Crystal, System, Functional, Remark, Surface energy γ [J/m²]
gamma-cuprous bromide(1 1 0), film thickness 15.8 Å, PET-MAD-S 1.6 (machine-learned potential), "doubtful: the cells may differ in a second way, such as a distortion that only some of them made, so their differences needn't come from the stated change", 0.0